Calculated properties

## La2AlCr2N5 in P-1
r2SCAN results
ρ: 5.98 g/cc
signed distance to the hull of all other phases (positive above): 134 meV atom⁻¹
cohesive energy: 5.40 eV/atom
Fermi-level density of states: 0.23 per eV per atom

## Nb$_3$O$_5$ in P$\bar{1}$, NSP calculation
r2SCAN results
ρ: 5.70 g/cc
cohesive energy: 6.84 eV/atom
Fermi-level density of states: 0.234 per eV per atom

## Zr2SnSb3 in P-4m2
r2SCAN results
ρ: 7.61 g/cc
signed distance to the hull of all other phases (positive above): 28 meV atom⁻¹
cohesive energy: 4.29 eV/atom
Fermi-level density of states: 0.33 per eV per atom

## AlO$_4$N in P6$_3$/m
r2SCAN results
ρ: 1.87 g/cc
signed distance to the hull of all other phases (positive above): 47 meV atom⁻¹
cohesive energy: 4.71 eV/atom

## hexagonal NbB$_2$, NSP calculation
r2SCAN results
ρ: 6.87 g/cc
cohesive energy: 7.03 eV/atom
Fermi-level density of states: 0.33 per eV per atom
experimental value: NbB2 (P6/mmm): cohesive energy = 480.3 kcal/mol, or 6.943 eV per atom (derived from formation enthalpy at 298 K); NbB2 (hexagonal, P6/mmm): density = 6.8 g/cm³ (298 K)

## CrCuF$_8$ in I4/m
r²SCAN+U+rVV10 results
ρ: 3.36 g/cc
signed distance to the hull of all other phases (positive above): 24 meV atom⁻¹

## RuSr$_3$O$_5$ in Pnnm
r2SCAN results
ρ: 5.63 g/cc
signed distance to the hull of all other phases (positive above): 11 meV atom⁻¹
cohesive energy: 5.36 eV/atom
Fermi-level density of states: 0.26 per eV per atom

## CrC3O6 in P-1
r²SCAN+U+rVV10 results
ρ: 2.95 g/cc
signed distance to the hull of all other phases (positive above): 48 meV atom⁻¹
Fermi-level density of states: 0.00 per eV per atom

## Bi$_2$SbTe$_5$ in C2/m
r²SCAN+rVV10 results
ρ: 7.12 g/cc
signed distance to the hull of all other phases (positive above): 16 meV atom⁻¹
cohesive energy: 2.74 eV/atom
Fermi-level density of states: 0.04 per eV per atom

## Pd$_2$Ti$_4$La in P$\bar{3}$m1
r2SCAN results
ρ: 6.55 g/cc
signed distance to the hull of all other phases (positive above): 206 meV atom⁻¹
cohesive energy: 4.64 eV/atom
Fermi-level density of states: 0.93 per eV per atom

## B$_{14}$Se$_5$ in Cm
r²SCAN+rVV10 results
ρ: 3.70 g/cc
signed distance to the hull of all other phases (positive above): 8 meV atom⁻¹
cohesive energy: 5.53 eV/atom

## Bi2Al4O8(O2) in Pnma, no spin
r²SCAN+rVV10 results
ρ: 6.16 g/cc
cohesive energy: 5.52 eV/atom

## SnCF8 in P-42m
r²SCAN+rVV10 results
ρ: 4.08 g/cc
signed distance to the hull of all other phases (positive above): 103 meV atom⁻¹
cohesive energy: 4.08 eV/atom

## ordered W$_{0.5}$Mo$_{0.5}$N$_2$ in F$\bar{4}$3m
r2SCAN results
ρ: 3.65 g/cc
cohesive energy: 5.66 eV/atom

## Ag$_4$ZrAs$_3$ in P2$_1$/m
r²SCAN+rVV10 results
ρ: 8.53 g/cc
signed distance to the hull of all other phases (positive above): 98 meV atom⁻¹
cohesive energy: 3.75 eV/atom
Fermi-level density of states: 0.28 per eV per atom

## GeNbO$_4$ in P1
r2SCAN results
ρ: 5.40 g/cc
signed distance to the hull of all other phases (positive above): 95 meV atom⁻¹
cohesive energy: 5.88 eV/atom

## MgCaSi in F$\bar{4}$3m
r2SCAN results
ρ: 2.01 g/cc
signed distance to the hull of all other phases (positive above): 91 meV atom⁻¹
cohesive energy: 3.23 eV/atom

## ZrNbSe in P4/nmm
r2SCAN results
ρ: 7.01 g/cc
cohesive energy: 5.83 eV/atom
Fermi-level density of states: 0.577 per eV per atom

## Mn2O3 in R-3
r²SCAN+U results
ρ: 5.23 g/cc
signed distance to the hull of all other phases (positive above): 64 meV atom⁻¹
experimental value: Mn2O3 (phase not stated): density = 4.9 g/cm³

## SrNbWTe5 in P1
r2SCAN results
ρ: 6.75 g/cc
signed distance to the hull of all other phases (positive above): 42 meV atom⁻¹
cohesive energy: 4.16 eV/atom
Fermi-level density of states: 0.23 per eV per atom

## TiGaAuS$_4$ in C2/m
r²SCAN+rVV10 results
ρ: 4.90 g/cc
signed distance to the hull of all other phases (positive above): 109 meV atom⁻¹
cohesive energy: 4.28 eV/atom

## MoBeCs$_2$O$_4$ in F$\bar{4}$3m
r2SCAN results
ρ: 5.19 g/cc
signed distance to the hull of all other phases (positive above): 295 meV atom⁻¹
cohesive energy: 4.72 eV/atom

## BeMoN2 in P63mc
r2SCAN results
ρ: 6.28 g/cc
signed distance to the hull of all other phases (positive above): -78 meV atom⁻¹
cohesive energy: 5.67 eV/atom

## Al$_3$NTe$_3$ in P$\bar{1}$
r²SCAN+rVV10 results
ρ: 4.17 g/cc
signed distance to the hull of all other phases (positive above): 89 meV atom⁻¹
cohesive energy: 4.13 eV/atom